Computed values

Compound; System; Theory; Remark; log10 of the site-normalized net reaction rate in s⁻¹ at 150 °C, with competing channels neglected; log10 of the site-normalized net reaction rate in s⁻¹ at 250 °C, with competing channels neglected; log10 of the site-normalized net reaction rate in s⁻¹ at 350 °C, with competing channels neglected; log10 of the site-normalized net reaction rate in s⁻¹ at 450 °C, with competing channels neglected
methylated amorphous SiO2 (a model of SiOCH), with 2.8 Si-CH3 and 1.4 OH per nm²; reaction benzotriazole → C6H4N3* + H* (by N-H scission, opening one of the surface's Si-O bonds), 1.45 nm² cell, gas at 10 Pa; transition-state theory on HSE06-D3(BJ)//r2SCAN+rVV10; "r2SCAN+rVV10 missed its lab check on sticking probabilities; one patch of a glass that a learned potential made; the product can fall back, so it assumes a further step that takes 1 s; the slab may have a lower form; with estimated vibrations"; -24.1; -22.4; -21.2; -20.4